DFT results

RPBE predicts that Mn3Sn (space group P63/mmc) (spin-paired calculation) (remark: doubtful: it includes the strain energy of another functional's geometry) has a ΔE vs. FM start of 311.0 meV per Mn atom.
SCAN gives wurtzite GaN (space group P63mc) (+3% (11-20) biaxial strain) a strain energy Es of 24.66 meV/atom and a mean biaxial stress (tension positive) of 11.38 GPa.
HSEsol gives a 2D form of GeSnSSe3 (with the lattice vectors of TiSnSSe3) (remark: doubtful: the step to a band edge, which was taken from another method's bands, may not hold here) a conduction band minimum below the vacuum level of 5.45 eV.
PET-MAD-S 1.6 (machine-learned potential) gives LaZr3Si4 (space group Pm) an isotropic shear modulus μ (Hill approximation) of 69.72 GPa, a Hill Young's modulus EH of 172.0 GPa, a Poisson's ratio (Hill) of 0.234, a longitudinal sound speed in the polycrystalline material of 5.992 km/s, a shear sound speed (polycrystalline) of 3.532 km/s and a Debye temperature from elastic constants of 433.0 K.
HSE03 gives ScCu2AlO4 (space group P-3m1) a calculated minimum direct band gap of 3.394 eV.
HSE06 hybrid DFT predicts that a sheet of SnCdSe2 has a calculated minimum direct band gap of 1.569 eV.
PET-OMat-S (machine-learned potential) predicts that Fe6PtNi (space group P4/mmm) (remark: doubtful: it relaxed to a cell whose proportions differ from the given one's by over 8%) has a volume of 12.3 Å³/atom.
HSE06@PBE gives W2MoO9 (space group Cmmm) a calculated bandgap energy of 1.86 eV.